Simulation summary

rhombohedral SbInF6 (R-3); r2SCAN (remark: doubtful); mean electron effective mass 0.61 electron masses
cubic Ni2Sc (Fd-3m), -1% [001] uniaxial strain; PET-OMAD-S (machine-learned potential); energy relative to the unstrained cell 0.594 meV/atom; uniaxial stress, positive in tension -1.438 GPa
tetragonal Ga2AuAgCe (P4/nmm); PBEsol; density 9.814 g/cm³; mean distance to the nearest neighbour 2.673 Å; lattice constant a 4.374 Å; lattice constant c 10.34 Å; mean distance from the Ce site to its 16 nearest neighbours 3.357 Å
monoclinic C4H12Br4CuN2 (C2/c), at a pressure of 9 GPa; r2SCAN+D3(BJ); calculated band gap 0.67 eV
hexagonal GeC (germanium carbide) (P6_3/mmc), -3.6% axial strain along [0001] at fixed cross-section; HSE06; calculated band gap 0.76 eV
orthorhombic ordered Sn0.25Ge0.125Si0.625 (Imm2); MS1; hole mass (harmonic mean over directions) 0.189 m_e
rhombohedral Al3B4N7 (R3m), +0.5% [11-20] uniaxial strain; PET-MAD-S 1.6 (machine-learned potential); energy relative to the unstrained cell 0.248 meV/atom; uniaxial stress, positive in tension 2.050 GPa
orthorhombic BiSnIn (Pnma), under biaxial strain of +1% in the (010) plane; r2SCAN; longest distance from Bi to its first shell of neighbours 3.946 Å
trigonal PbBeNa2P2 (P3m1); LDA; volume 20.7 Å³ per atom
C54 Al2Ru, +3.6% [010] uniaxial strain; PET-OMat-S+D3(BJ) (machine-learned potential); energy relative to the unstrained cell 13.98 meV/atom; uniaxial stress, positive in tension 8.767 GPa
trigonal MnCaF6 (P312); PBEsol; volume 13.6 Å³ per atom
TiNbPt14 (P-1); HSE06; volume 15.2 Å³ per atom